We ran G0W0@ωB97X-D3(BJ)//ωB97X-D3(BJ) on gaseous CuCp(py) (name: (cyclopentadienyl)(pyridine)copper) (remark: not checked against measurements) and found that its ionisation energy of occupied level 19, counted from the highest, degenerate levels grouped is 18.6 eV, its ionisation energy of occupied level 20, counted from the highest, degenerate levels grouped is 21.2 eV, its ionisation energy of occupied level 21, counted from the highest, degenerate levels grouped is 21.4 eV, its ionisation energy of occupied level 22, counted from the highest, degenerate levels grouped is 25.0 eV, its ionisation energy of occupied level 23, counted from the highest, degenerate levels grouped is 25.7 eV and its ionisation energy of occupied level 24, counted from the highest, degenerate levels grouped is 26.0 eV.
When gaseous Cu(thd) (name: (2,2,6,6-tetramethyl-3,5-heptanedionato)copper) is calculated with G0W0@ωB97X-D3(BJ)//ωB97X-D3(BJ) (remark: not checked against measurements), the ionisation energy of occupied level 13, counted from the highest, degenerate levels grouped is 13.0 eV, the ionisation energy of occupied level 14, counted from the highest, degenerate levels grouped is 13.5 eV, the ionisation energy of occupied level 15, counted from the highest, degenerate levels grouped is 13.6 eV, the ionisation energy of occupied level 16, counted from the highest, degenerate levels grouped is 14.1 eV, the ionisation energy of occupied level 17, counted from the highest, degenerate levels grouped is 14.7 eV and the ionisation energy of occupied level 18, counted from the highest, degenerate levels grouped is 15.0 eV.
We ran LAK on r2SCAN geometries on a Zn atom (bonded to 4 O; 3.47 Å from the defect) at an O vacancy holding one H (charge +1; as H on metal; the missing O was bonded to 2 Ga and 1 Zn; nearest metals Ga at 1.9 Å, Zn at 2.0 Å, Ga at 2.5 Å, Ga at 2.5 Å and Zn at 3.5 Å) in amorphous Ga-Zn oxide (Ga:Zn = 2:1) (remark: such values missed their lab check; a learned potential made the glass; includes a lasting rearrangement of the glass) and found that its ⁶⁷Zn NQCC (C_Q) is -22.7 MHz.
We ran r2SCAN+rVV10 on the etch step CH3Cl(g) → CH3 (on 1 Al) + Cl (on 1 Al) (CH3Cl breaking its C-Cl bond) on uncovered Al(111) surface (A = 1.10 nm² per surface cell) (remark: not checked against measurements) and found that its intrinsic barrier from the adsorbed state is 0.64 eV, its saddle-point energy relative to the separated reactants is 0.38 eV, its activation energy of the reverse reaction is 2.12 eV and its overall barrier (largest rise from any state to a later one) is 0.64 eV.